Calculated properties

According to B3LYP-D4/C-PCM, the first transition state in the aqueous cleavage of the Si-O bond of SiH3-OH by water (3 further explicit waters, in pure water, associative path; at this point: Si-O forms and 2 H transfers) has a length of the Si–O bond to the leaving group of 1.836 angstrom, an imaginary frequency magnitude of 278 cm⁻¹, a length of the forming Si–O bond of 1.862 angstrom and an attack angle relative to the bond to the leaving group of 170 deg.
At the ωB97X-D3(BJ) level, the transition state of the gas-phase ligand exchange Ni(dmap)2 + SiH(CH3)3 → NiH(dmap) + Si(CH3)3(OCH(CH2N(CH3)2)(CH3)) (singlet path; dmap: 1-dimethylamino-2-propoxide) shows a length of the forming Si–O bond of 2.16 angstrom and a Mayer's bond order for the nascent silicon-oxygen bond of 0.34.
According to B3LYP-D4/C-PCM, the fifth transition state in the aqueous cleavage of the Si-O bond of SiF3-OAl(OH)3⁻ (a cluster model of a silicate of Al) by HF (3 further explicit waters, etchant at 1 mol/L, associative path; at this point: Si-O breaks) has a length of the Si–O bond to the leaving group of 2.896 angstrom and an imaginary frequency magnitude of 89 cm⁻¹.
At the B3LYP-D4/C-PCM level, the first reaction intermediate formed when the H2F3⁻ ion cleaves the Si-O bond of Si(OH)F2-OSi(OH)3 (a model cluster for SiO2) in aqueous solution (3 further explicit waters, etchant at 1 mol/L, associative path; at this point: adduct) shows a length of the Si–O bond to the leaving group of 1.652 angstrom.